O vacancy with 2 neighboring O replaced by 2 N, near the a-La2O3/a-SiO2 interface, d_int = 0.5 Å (in a-La2O3, from interface #1) / HSE06 (remark: one site in one model; shallow levels aren't counted) / preferred charge state for a Fermi level at the valence band top of amorphous La2O3: 3 e / equilibrium defect charge in the n-type limit, EF = EC of amorphous La2O3: -2 e